Computed values

[r2SCAN] HfTi3C2N2 in Pm, Nb substituting for Ti (site 3 of 3), 1 in 12: lattice constant a = 5.354 Å, unit-cell edge length b = 3.095 Å, unit-cell edge length c = 5.371 Å, average distance from the dopant site to its 6 nearest neighbors = 2.181 Å, ΔV/V (per-atom volumes) = 0.817 %
[PBEsol] ordered Hf0.5Ti0.5Si2 in Amm2: lattice constant a = 3.599 Å, unit-cell edge length b = 3.583 Å, unit-cell edge length c = 13.88 Å, mass density = 6.283 g/cm^3, mean nearest-neighbour (NN) spacing = 2.521 Å, closest atom–atom distance = 2.401 Å
[PBEsol] PbF2 in R-3m, S substituting for F, under -3% of biaxial strain in the (111) plane, 1 in 16: lattice constant a = 4.041 Å, unit-cell edge length c = 11.04 Å, average distance from the dopant site to its 10 nearest neighbors = 2.929 Å, ΔV/V (per-atom volumes) = 4.355 %
[PBEsol] Ge3C in P3m1: lattice constant a = 3.586 Å, unit-cell edge length c = 6.130 Å, mass density = 5.594 g/cm^3, mean nearest-neighbour (NN) spacing = 2.127 Å, closest atom–atom distance = 2.009 Å
[PBEsol] Ti5C2N3 in C2/m: lattice constant a = 9.484 Å, unit-cell edge length b = 4.233 Å, unit-cell edge length c = 6.703 Å, mass density = 5.326 g/cm^3, mean nearest-neighbour (NN) spacing = 2.105 Å, conventional unit-cell parameter β = 135.0 °
[PBEsol] MnFeNi intermetallic in P3m1: lattice constant a = 2.428 Å, unit-cell edge length c = 5.978 Å, mass density = 9.220 g/cm^3, mean nearest-neighbour (NN) spacing = 2.368 Å, closest atom–atom distance = 2.339 Å
[PBE] RbNaHI in P4mm, tellurium at the iodine position (TeI), dopant: Te, 12.5%: lattice constant a = 4.325 Å, unit-cell edge length c = 7.463 Å, average distance from the dopant site to its 4 nearest neighbors = 3.208 Å, ΔV/V (per-atom volumes) = -0.185 %
[PBEsol] zinc-blende gallium antimonide, tin at the antimony position (SnSb), 1 out of 16: lattice constant a = 6.108 Å, average distance from the dopant site to its 4 nearest neighbors = 2.603 Å, ΔV/V (per-atom volumes) = -0.220 %